## Hf6RuPb2 (P-62m)
anisotropic Eliashberg theory in PBEsol results
anisotropic Eliashberg Tc: 2.8 K

## rock-salt InSb (Fm-3m)
r²SCAN+rVV10 results
total solar absorptance of a smooth, flat surface: 24 %
Q_LSP (−ε′/ε″) at 633 nm: 0.73
reflectance R at λ = 633 nm: 78 %
luminous transmittance in daylight (10 nm film): 12 %
reflectance difference between polarizations at 633 nm: 0 points

## monoclinic CuMg2I2Br3 (P2_1/m)
r²SCAN+rVV10 results
electron effective mass m*: 0.32 m_e

## trigonal LiB2C2 (P-3m1)
r²SCAN+rVV10 results
density ρ: 2.11 g/cc
energy above the lowest-energy combination of other phases: 263 meV/atom
atomisation energy per atom: 5.97 eV atom⁻¹
density of states at the Fermi level: 0.23 per eV per atom